DFT results

When cerium oxychloride (space group P4/nmm) is calculated with HSE06 hybrid DFT, the net magnetic moment μ is 0.33 μ_B/atom.
We ran r2SCAN meta-GGA on NaBa2Fe3O6 (space group Fmmm) and found that its net magnetic moment μ is 0.00 μ_B/atom.
When MnCuAlSn (space group P4mm) is calculated with DFT (PBEsol), the net magnetic moment μ is 0.00 μ_B/atom.
We ran DFT (PBEsol) on antiperovskite Co3GaN (at the lattice parameters of Cr3GaN) and found that its net magnetic moment μ is 0.54 μ_B/atom.
We ran LAK on CuAlCr2Se6 (space group R3) and found that its net magnetic moment μ is 0.45 μ_B/atom.
When Fe3Al3Se4O4 (space group R3m) is calculated with DFT (PBE), the net magnetic moment μ is 0.66 μ_B/atom.
We ran RPBE on WMoCo6 (space group P-6m2) ((0001) plane strained biaxially by -1%) and found that its net magnetic moment μ is 0.19 μ_B/atom.
When W2CrO9 (space group P4/mmm) is calculated with MS2, the net magnetic moment μ is 0.00 μ_B/atom.